First-principles data

SrScP (P4/nmm), (100) surface, 4.2 Å film
functional: DFT-PBEsol
surface energy: 0.82 J/m2

hexagonal Nb₂CN (P6₃/mmc), (112̄0) surface plane, 6.2 Å film
functional: r²SCAN+SOC
remark: doubtful: it includes the strain energy of another functional's geometry
surface energy: 2.39 J/m2

tetragonal CoPd₄Al₅ (P4/mmm), (101) surface plane, 11.6 Å film
functional: DFT-HSE06
remark: doubtful: it includes the strain energy of another functional's geometry
surface energy: 1.97 J/m2

tetragonal Ti₃Ru₂Pt (P4/mmm), (101) surface plane, 5.9 Å film
functional: DFT-r2SCAN
surface energy: 2.55 J/m2